Calculated properties

- O vacancy near the interface of m-HfO2(001) on a-SiO2, 0.2 Å into the monoclinic HfO2 from interface 1, total charge 0, reaction: the O vacancy + H2 → 2 H on its cations: DFT (r2SCAN) (remark: one path at one site in one model; not checked against measurements) forward barrier 0.74 eV, reverse barrier 1.66 eV, reaction energy (final less initial state) -0.91 eV